Computed values

- isolated neutral B–Pt diatomic system, lowest electronic state found, head-on collision, by centre-of-mass energy: scalar-relativistic r2SCAN (remark: not checked against measurements) r_min at 300 eV 0.625 Å, r_min at 1000 eV 0.4234 Å, r_min at 3000 eV 0.2773 Å
- isolated neutral Co–Cd diatomic system, lowest electronic state found, head-on collision, by centre-of-mass energy: scalar-relativistic Hartree-Fock (remark: not checked against measurements) r_min at 3 eV 2.118 Å, r_min at 10 eV 1.716 Å, r_min at 30 eV 1.410 Å, r_min at 100 eV 1.100 Å, r_min at 300 eV 0.840 Å, r_min at 1000 eV 0.611 Å
- isolated neutral Sb–Bi diatomic system, lowest electronic state found, head-on collision, by centre-of-mass energy: scalar-relativistic CCSD(T) (remark: not checked against measurements) r_min at 300 eV 1.052 Å
- isolated neutral N–Y diatomic system, lowest electronic state found, head-on collision, by centre-of-mass energy: scalar-relativistic LDA (remark: not checked against measurements) r_min at 1000 eV 0.4127 Å, r_min at 3000 eV 0.2656 Å
- an isolated pair of neutral Tc and Au atoms, lowest electronic state found, head-on collision, by centre-of-mass energy: scalar-relativistic Hartree-Fock (remark: not checked against measurements) r_min at 1 eV 2.135 Å, r_min at 3 eV 2.011 Å, r_min at 10 eV 1.784 Å, r_min at 30 eV 1.517 Å, r_min at 100 eV 1.213 Å, r_min at 300 eV 0.973 Å
- isolated neutral Mn–Bi diatomic system, lowest electronic state found, head-on collision, by centre-of-mass energy: scalar-relativistic PBE0 (remark: not checked against measurements) r_min at 1000 eV 0.662 Å, r_min at 3000 eV 0.4799 Å
- isolated neutral Al–Pb diatomic system, lowest electronic state found, head-on collision, by centre-of-mass energy: scalar-relativistic r2SCAN (remark: not checked against measurements) r_min at 300 eV 0.826 Å, r_min at 1000 eV 0.579 Å, r_min at 3000 eV 0.402 Å
- isolated neutral Li–Pb diatomic system, lowest electronic state found, head-on collision, by centre-of-mass energy: scalar-relativistic PBE0 (remark: not checked against measurements; lacks spin-orbit coupling, which matters here) r_min at 1 eV 1.827 Å, r_min at 3 eV 1.661 Å, r_min at 10 eV 1.374 Å, r_min at 30 eV 1.083 Å, r_min at 100 eV 0.800 Å
- an isolated pair of neutral Ti and Lu atoms, lowest electronic state found, head-on collision, by centre-of-mass energy: scalar-relativistic PBE0 (remark: not checked against measurements) r_min at 1000 eV 0.611 Å, r_min at 3000 eV 0.4386 Å
- isolated neutral La–Bi diatomic system, lowest electronic state found, head-on collision, by centre-of-mass energy: scalar-relativistic r2SCAN (remark: not checked against measurements; r2SCAN's free La atom has a configuration that isn't the lowest in CCSD(T); lacks spin-orbit coupling, which matters here) r_min at 1 eV 2.255 Å, r_min at 3 eV 2.158 Å, r_min at 10 eV 1.953 Å, r_min at 30 eV 1.687 Å, r_min at 100 eV 1.353 Å
- an isolated pair of neutral Rb and Tl atoms, lowest electronic state found, head-on collision, by centre-of-mass energy: scalar-relativistic ωB97M-V (remark: not checked against measurements) r_min at 300 eV 0.976 Å, r_min at 1000 eV 0.724 Å, r_min at 3000 eV 0.525 Å
- isolated neutral La–Os diatomic system, lowest electronic state found, head-on collision, by centre-of-mass energy: scalar-relativistic ωB97M-V (remark: not checked against measurements; lacks spin-orbit coupling, which matters here) r_min at 1 eV 1.751 Å, r_min at 3 eV 1.707 Å, r_min at 10 eV 1.608 Å, r_min at 30 eV 1.453 Å, r_min at 100 eV 1.232 Å, r_min at 300 eV 1.010 Å
- isolated neutral P–Br diatomic system, lowest electronic state found, head-on collision, by centre-of-mass energy: scalar-relativistic CCSD(T) (remark: not checked against measurements) r_min at 1000 eV 0.512 Å
- an isolated pair of neutral Kr and W atoms, lowest electronic state found, head-on collision, by centre-of-mass energy: scalar-relativistic ωB97M-V (remark: not checked against measurements; lacks spin-orbit coupling, which matters here) r_min at 1 eV 2.363 Å, r_min at 3 eV 2.060 Å, r_min at 10 eV 1.763 Å, r_min at 30 eV 1.490 Å, r_min at 100 eV 1.188 Å
- an isolated pair of neutral Sr and Re atoms, lowest electronic state found, head-on collision, by centre-of-mass energy: scalar-relativistic PBE0 (remark: not checked against measurements; lacks spin-orbit coupling, which matters here) r_min at 1 eV 2.127 Å, r_min at 3 eV 1.928 Å, r_min at 10 eV 1.683 Å, r_min at 30 eV 1.447 Å, r_min at 100 eV 1.180 Å
- isolated neutral Na–Co diatomic system, lowest electronic state found, head-on collision, by centre-of-mass energy: scalar-relativistic PBE0 (remark: not checked against measurements) r_min at 1000 eV 0.4174 Å, r_min at 3000 eV 0.2737 Å
- isolated neutral P–Pt diatomic system, lowest electronic state found, head-on collision, by centre-of-mass energy: scalar-relativistic CCSD(T) (remark: not checked against measurements) r_min at 300 eV 0.821 Å, r_min at 1000 eV 0.584 Å
- an isolated pair of neutral W and Hg atoms, lowest electronic state found, head-on collision, by centre-of-mass energy: scalar-relativistic ωB97M-V (remark: not checked against measurements) r_min at 300 eV 1.019 Å, r_min at 1000 eV 0.778 Å, r_min at 3000 eV 0.588 Å
- isolated neutral H–S diatomic system, lowest electronic state found, head-on collision, by centre-of-mass energy: scalar-relativistic r2SCAN (remark: not checked against measurements) r_min at 1 eV 0.936 Å, r_min at 3 eV 0.885 Å, r_min at 10 eV 0.774 Å, r_min at 30 eV 0.618 Å, r_min at 100 eV 0.4106 Å, r_min at 300 eV 0.2359 Å
- isolated neutral S–La diatomic system, lowest electronic state found, head-on collision, by centre-of-mass energy: scalar-relativistic LDA (remark: not checked against measurements) r_min at 1 eV 1.728 Å, r_min at 3 eV 1.683 Å, r_min at 10 eV 1.566 Å, r_min at 30 eV 1.380 Å, r_min at 100 eV 1.111 Å, r_min at 300 eV 0.833 Å
- isolated neutral Kr–Ba diatomic system, lowest electronic state found, head-on collision, by centre-of-mass energy: scalar-relativistic ωB97M-V (remark: not checked against measurements) r_min at 1 eV 2.714 Å, r_min at 3 eV 2.372 Å, r_min at 10 eV 1.998 Å, r_min at 30 eV 1.653 Å, r_min at 100 eV 1.280 Å, r_min at 300 eV 0.965 Å
- isolated neutral B–Hg diatomic system, lowest electronic state found, head-on collision, by centre-of-mass energy: scalar-relativistic CCSD(T) (remark: not checked against measurements) r_min at 1 eV 1.812 Å, r_min at 3 eV 1.621 Å, r_min at 10 eV 1.369 Å, r_min at 30 eV 1.120 Å, r_min at 100 eV 0.859 Å, r_min at 300 eV 0.645 Å
- an isolated pair of neutral Cu and Pb atoms, lowest electronic state found, head-on collision, by centre-of-mass energy: scalar-relativistic PBE0 (remark: not checked against measurements; lacks spin-orbit coupling, which matters here) r_min at 1 eV 1.928 Å, r_min at 3 eV 1.825 Å, r_min at 10 eV 1.635 Å, r_min at 30 eV 1.408 Å, r_min at 100 eV 1.148 Å, r_min at 300 eV 0.910 Å
- isolated neutral Rb–Pb diatomic system, lowest electronic state found, head-on collision, by centre-of-mass energy: scalar-relativistic LDA (remark: not checked against measurements; lacks spin-orbit coupling, which matters here) r_min at 1 eV 2.383 Å, r_min at 3 eV 2.181 Å, r_min at 10 eV 1.877 Å, r_min at 30 eV 1.575 Å, r_min at 100 eV 1.249 Å
- an isolated pair of neutral Sc and Hf atoms, lowest electronic state found, head-on collision, by centre-of-mass energy: scalar-relativistic Hartree-Fock (remark: not checked against measurements; lacks spin-orbit coupling, which matters here) r_min at 3 eV 2.038 Å, r_min at 10 eV 1.667 Å, r_min at 30 eV 1.380 Å, r_min at 100 eV 1.083 Å
- isolated neutral Ru–Ir diatomic system, lowest electronic state found, head-on collision, by centre-of-mass energy: scalar-relativistic Hartree-Fock (remark: not checked against measurements) r_min at 300 eV 0.959 Å, r_min at 1000 eV 0.730 Å, r_min at 3000 eV 0.536 Å
- an isolated pair of neutral Ne and K atoms, lowest electronic state found, head-on collision, by centre-of-mass energy: scalar-relativistic r2SCAN (remark: not checked against measurements) r_min at 1000 eV 0.3841 Å, r_min at 3000 eV 0.2339 Å
- isolated neutral B–B atom pair, lowest electronic state found, head-on collision, by centre-of-mass energy: scalar-relativistic CCSD(T) (remark: not checked against measurements) r_min at 1000 eV 0.1624 Å, r_min at 3000 eV 0.0777 Å
- an isolated pair of neutral Zn and Tc atoms, lowest electronic state found, head-on collision, by centre-of-mass energy: scalar-relativistic Hartree-Fock (remark: not checked against measurements) r_min at 3 eV 2.037 Å, r_min at 10 eV 1.684 Å, r_min at 30 eV 1.384 Å, r_min at 100 eV 1.076 Å, r_min at 300 eV 0.828 Å, r_min at 1000 eV 0.610 Å
- isolated neutral Ge–Kr diatomic system, lowest electronic state found, head-on collision, by centre-of-mass energy: scalar-relativistic LDA (remark: not checked against measurements) r_min at 1000 eV 0.608 Å, r_min at 3000 eV 0.4224 Å
- an isolated pair of neutral V and Re atoms, lowest electronic state found, head-on collision, by centre-of-mass energy: scalar-relativistic r2SCAN (remark: not checked against measurements) r_min at 300 eV 0.838 Å, r_min at 1000 eV 0.629 Å, r_min at 3000 eV 0.452 Å
- an isolated pair of neutral Be and Mo atoms, lowest electronic state found, head-on collision, by centre-of-mass energy: scalar-relativistic Hartree-Fock (remark: not checked against measurements) r_min at 1 eV 2.041 Å, r_min at 3 eV 1.773 Å, r_min at 10 eV 1.359 Å, r_min at 30 eV 1.038 Å, r_min at 100 eV 0.771 Å, r_min at 300 eV 0.547 Å